Within RPBE, Al substituting for Co at the coincidence interface of Si-terminated CoSi2(111) with bcc Ta(110) (one solute atom per 1.22 nm², matched at 5:8 surface cells, rotated by 24.7°, Ta strained by 0.5% and -1.5%) (remark: the same calculation in r2SCAN missed its lab check; an idealized interface, with no sites tried inside the Ta; the conductor would break within itself first) is found to have a Rice-Wang ΔW_sep per solute, solute retained on the cleaved Ta surface (< 0 embrittling) of -0.02 eV.
Ag at the coincidence interface of Ru(0001) with bcc Ta(110) (one solute atom per 0.76 nm², matched at 6:5 surface cells, rotated by 19.5°, Ta strained by 0.2% and -1.8%) was studied in RPBE (remark: the same calculation in r2SCAN missed its lab check; an idealized interface, with no sites tried inside the Ta; the conductor would break within itself first), where its Rice-Wang ΔW_sep per solute, solute retained on the cleaved Ta surface (< 0 embrittling) equals -1.96 eV.
Ga at the coincidence interface of Cu(111) with N-terminated TiN(111) (one solute atom per 0.66 nm², matched at 4:3 surface cells, rotated by 30°, TiN strained by -2.4% and -2.4%) was studied in RPBE (remark: the same calculation in r2SCAN missed its lab check; an idealized interface, with no sites tried inside the TiN), where its Rice-Wang ΔW_sep per solute, solute retained on the cleaved Cu surface (< 0 embrittling) equals -0.38 eV.
S at the Σ7 (0001) twist grain boundary in hcp Ru (area per solute atom of 1.33 nm²) was studied in RPBE (remark: only its sign in r2SCAN was checked against measurements), where its change in ideal work of separation per segregant atom, Rice-Wang thermodynamic model, segregant at its most favourable site on either fracture surface (negative if embrittling) equals -3.19 eV.
Within PBEsol, V at the coincidence interface of Ru(0001) with Ti-terminated TiN(111) (one solute atom per 1.01 nm², matched at 16:13 surface cells, rotated by 13.9°, TiN strained by 0.3% and 0.3%) (remark: the same calculation in r2SCAN missed its lab check; an idealized interface, with no sites tried inside the TiN; the conductor would break within itself first) is found to have a Rice-Wang ΔW_sep per solute, solute retained on the cleaved TiN surface (< 0 embrittling) of 2.10 eV.
Within r²SCAN, Ni_W substitutional defect at the coincidence-site interface of tetragonal-phase WSi2(110) and Ti-terminated TiN(111) (Γ = 1/0.71 atoms/nm², 4:9 interface supercell, twisted by 0.2°, TiN lattice strained 1.2% and 0.4%) (remark: this method missed its lab check; an idealized interface, with no sites tried inside the TiN; the conductor would break within itself first) is found to have a Rice-Wang ΔW_sep per solute, solute retained on the cleaved TiN surface (< 0 embrittling) of 1.77 eV and a solute effect on work of separation, ΔW_sep per unit area, solute on the TiN cleavage surface of 0.40 J m-2.
Within PBEsol, IrAl (CsCl prototype), Σ5 (310)[001] symmetric tilt GB, Ta on Ir site (area per solute atom of 0.85 nm²) (remark: not checked against measurements) is found to have a Rice-Wang change in work of separation per solute atom, solute left in its as-cleaved position (negative if embrittling) of 1.06 eV.
Zr substituting for Si at the coincidence interface of Si-terminated CoSi2(111) with Ta-terminated WC-type TaN(0001) (one solute atom per 0.86 nm², matched at 7:12 surface cells, rotated by 10.9°, TaN strained by -2.2% and -2.2%) was studied in PBEsol (remark: the same calculation in r2SCAN missed its lab check; an idealized interface, with no sites tried inside the TaN; the conductor would break within itself first), where its Rice-Wang ΔW_sep per solute, solute retained on the cleaved CoSi2 surface (< 0 embrittling) equals 0.51 eV.